Relaxed structures from a DFT study of an O vacancy in a stack of monoclinic HfO2(010) between Mo(110) electrodes

They can include metastable forms and reference structures, such as a clean host or a free molecule. Learned potentials proposed many of the starting structures, and made any amorphous part.

A periodic cell (Hf56Mo75O111), relaxed in HSE06:
242
Lattice="10.59 0 0 -1.6816 10.0883 0 0.6864 0.2743 29.7696" pbc="T T T"
Mo 3.579 1.665 0.001
Mo 6.394 2.289 0.049
Mo 9.075 2.905 0.053
Mo 1.148 3.616 0.052
Mo 6.657 5.028 0.148
Mo 1.637 8.915 0.097
Mo 8.957 0.196 0.207
Mo 1.337 6.351 0.154
Mo 4.902 0.598 2.157
Mo 7.556 1.246 2.174
Mo -0.262 1.934 2.243
Mo 2.402 2.602 2.206
Mo 5.11 3.289 2.176
Mo 7.858 3.967 2.191
Mo -0.093 4.61 2.21
Mo 2.672 5.31 2.174
Mo 5.365 5.967 2.181
Mo 8.091 6.688 2.222
Mo 0.205 7.27 2.213
Mo 2.97 8.001 2.165
Mo 5.655 8.661 2.184
Mo 8.387 9.348 2.217
Mo 0.494 10.007 2.193
Mo 8.819 0.249 4.419
Mo 0.949 0.923 4.394
Mo 3.657 1.602 4.374
Mo 6.373 2.278 4.379
Mo 9.064 2.94 4.406
Mo 1.2 3.608 4.397
Mo 3.909 4.293 4.366
Mo 6.615 4.97 4.407
Mo 9.332 5.618 4.425
Mo 1.445 6.28 4.381
Mo 4.176 6.979 4.382
Mo 6.89 7.647 4.378
Mo -0.999 8.327 4.437
Mo 1.721 8.988 4.359
Mo 4.428 9.664 4.394
Mo 2.926 7.951 6.523
Mo 4.909 0.556 6.566
Mo 7.611 1.261 6.579
Mo 10.314 1.909 6.627
Mo 2.488 2.621 6.562
Mo 5.159 3.273 6.589
Mo 7.866 3.951 6.622
Mo -0.023 4.626 6.602
Mo 2.679 5.29 6.559
Mo 5.427 5.978 6.594
Mo 0.25 7.327 6.594
Mo 5.65 8.649 6.627
Mo 8.364 9.322 6.628
Mo 0.513 10.025 6.602
Mo 8.089 6.628 6.682
Mo 3.997 7.029 8.627
Mo 1.083 0.914 8.659
Mo 6.315 2.252 8.656
Mo 9.136 2.861 8.717
Mo 1.361 3.534 8.709
Mo 9.481 5.603 8.726
Mo 1.753 8.959 8.685
Mo 4.494 9.698 8.742
Mo 8.735 0.201 8.772
Mo 3.779 1.666 8.838
Mo 3.902 4.349 8.773
Mo -0.949 8.307 8.77
Mo 6.419 5.029 8.869
Mo 1.388 6.174 8.887
Mo 6.989 7.627 8.872
O 3.466 8.533 10.23
O 6.806 3.499 10.339
O 9.405 4.208 10.348
O 0.433 9.179 10.35
O 9.049 1.475 10.497
O 6.717 6.256 10.635
O 3.57 1.464 10.829
O 1.46 6.45 10.934
Hf 5.062 7.41 11.196
Hf 0.016 2.654 11.264
Hf -0.277 7.4 11.344
Hf 5.228 2.562 11.367
Hf 2.677 4.935 11.564
Hf 7.912 4.766 11.689
Hf 2.11 9.748 11.687
Hf 7.445 9.911 11.752
O 5.524 0.768 12.284
O 0.247 0.853 12.268
O 4.427 5.886 12.313
O 9.65 5.863 12.426
O 1.341 3.558 12.598
O 6.025 8.534 12.65
O 9.271 3.42 12.843
O 3.978 3.486 12.803
O 6.608 3.488 12.835
O 0.733 8.478 12.824
O 8.651 8.505 12.795
O 3.339 8.468 12.937
O 8.129 0.845 13.208
O 2.878 0.79 13.266
O 7.146 5.894 13.252
O 1.951 5.832 13.369
Hf 4.701 9.848 13.845
Hf -0.553 9.867 13.84
Hf 0.158 4.867 13.871
Hf 5.398 4.882 13.873
Hf 2.775 2.557 14.274
Hf 8.046 2.584 14.314
Hf 2.021 7.607 14.334
Hf 7.303 7.619 14.292
O 1.013 1.547 14.882
O 6.309 1.519 14.935
O 5.46 6.638 14.923
O 0.172 6.599 14.963
O 4.196 3.964 15.348
O 8.719 9.008 15.344
O 1.549 3.941 15.419
O 9.493 3.971 15.359
O 3.429 9.025 15.412
O 6.081 9.005 15.399
O 6.831 3.973 15.461
O 0.761 9.01 15.451
O 8.978 1.543 15.828
O 3.671 1.563 15.837
O 8.131 6.596 15.846
O 2.859 6.593 15.898
Hf 0.148 2.571 16.443
Hf 5.442 2.576 16.463
Hf -0.673 7.63 16.474
Hf 4.627 7.624 16.487
Hf 2.867 4.82 16.894
Hf 8.155 4.837 16.905
Hf 2.045 9.885 16.896
Hf 7.348 9.88 16.887
O 10.785 0.822 17.525
O 5.471 0.845 17.566
O 4.642 5.86 17.553
O 9.914 5.878 17.561
O 1.445 3.445 17.935
O 6.741 3.447 17.964
O 9.394 3.444 18.017
O 4.094 3.451 18.038
O 0.62 8.486 17.957
O 5.918 8.496 17.95
O 3.27 8.503 18.053
O 8.555 8.509 18.07
O 2.824 0.823 18.432
O 8.128 0.825 18.419
O 1.984 5.863 18.434
O 7.287 5.872 18.457
Hf 0.233 4.823 19.038
Hf 5.526 4.838 19.072
Hf -0.6 9.886 19.072
Hf 4.7 9.883 19.063
Hf 2.818 2.571 19.501
Hf 8.113 2.569 19.49
Hf 1.989 7.616 19.485
Hf 7.271 7.618 19.529
O 1.06 1.55 20.126
O 6.373 1.529 20.16
O 0.225 6.571 20.156
O 5.512 6.587 20.156
O 9.533 3.976 20.524
O 1.604 3.97 20.62
O 4.252 3.96 20.568
O 6.898 3.955 20.636
O 0.777 8.993 20.608
O 3.424 9.001 20.555
O 8.727 8.979 20.62
O 6.069 9.003 20.655
O 3.731 1.532 21.015
O 9.011 1.533 21.014
O 2.861 6.585 21.042
O 8.153 6.597 21.091
Hf 0.182 2.62 21.646
Hf -0.632 7.569 21.64
Hf 5.484 2.568 21.663
Hf 4.619 7.601 21.689
Hf 2.904 4.845 22.114
Hf 8.183 4.79 22.104
Hf 2.083 9.853 22.063
Hf 7.346 9.902 22.12
O 10.81 0.836 22.652
O 5.483 0.833 22.764
O 4.668 5.847 22.759
O 9.93 5.86 22.758
O 6.78 3.408 23.149
O 1.498 3.487 23.134
O 0.611 8.512 23.116
O 9.414 3.406 23.15
O 3.242 8.49 23.234
O 5.872 8.479 23.173
O 4.139 3.446 23.265
O 2.909 0.836 23.605
O 8.101 0.806 23.602
O 8.507 8.649 23.601
O 7.267 5.827 23.654
O 2.052 5.896 23.674
Hf -0.513 10.012 24.159
Hf 5.536 4.75 24.305
Hf 0.263 4.854 24.274
Hf 4.635 9.895 24.293
Hf 8.203 2.517 24.715
Hf 2.893 2.603 24.737
Hf 7.099 7.521 24.667
Hf 1.894 7.631 24.737
O 1.141 1.603 25.2
O 0.213 6.592 25.329
O 6.486 1.466 25.445
O 5.424 6.514 25.396
O 9.559 3.949 25.586
O 6.954 3.899 25.783
O 4.301 3.997 25.846
O 3.286 9.014 25.763
O 1.643 3.922 25.91
O 5.998 8.938 25.906
O 0.453 9.011 25.869
O 9.307 1.327 26.097
O 3.907 1.615 26.208
O 8.174 6.876 26.243
O 2.732 6.632 26.347
Hf 0.328 2.554 26.942
Hf 4.47 7.633 26.858
Hf 5.663 2.598 27.049
Hf 9.908 7.571 27.068
Hf 8.308 4.846 27.198
Hf 2.95 4.837 27.284
Hf 1.509 10.166 27.304
Hf 6.801 10.123 27.412
O 1.472 1.026 27.638
O 10.114 5.728 27.683
O 9.275 3.228 27.897
O 7.125 1.41 28.022
O 4.534 5.969 28.092
O 8.471 9.047 28.157
O 6.672 4.112 28.278
O 4.906 0.366 28.442
Mo 4.935 10.024 29.617
Mo 1.665 1.303 29.662
Mo 4.506 4.528 29.737
Mo 9.979 5.97 29.714
Mo -0.368 8.602 29.744
Mo 4.945 7.305 29.758
Mo 7.47 7.919 29.763
